- Ge4MgSSe4 (space group R3m): r²SCAN lowest optical phonon at the zone centre (negative if imaginary) 27.58 cm⁻¹
- Au2AsPO8 (space group C2), uniaxially strained by +1.2% along [010]: r²SCAN lowest optical phonon at the zone centre (negative if imaginary) 90.66 cm⁻¹, mean electronic relative permittivity 3.921, long-wavelength refractive index (mean over directions) 1.980
- tantalum vanadium carbide (Ta2VC) (space group P63/mmc): r²SCAN lowest optical phonon at the zone centre (negative if imaginary) -101.4 cm⁻¹
- Ga6NP5 (space group Pmm2): GFN1-xTB (tight binding) lowest optical phonon at the zone centre (negative if imaginary) 64.48 cm⁻¹